First-principles data

Calculations on a surface Ir atom (bonded to 9 Ir, and to Cl of the adsorbate; level with the adsorbate-free surface's top heavy atom; one of 4 alike) beside reacted GaCl3 (split into Cl2Ga (on Ir) and Cl (on Ir)) on bare Ir(111) (coverage 0.98 per nm²) with PBEsol ΔSCF on r²SCAN+rVV10 geometries (remark: its lab check passed, but had no case like this; other products may be lower) yield an EB(Ir 4f7/2) (EF = 0, calibrated to one experimental line) of 60.49 eV and a ΔEB(Ir 4f7/2) relative to the substrate line of -0.32 eV.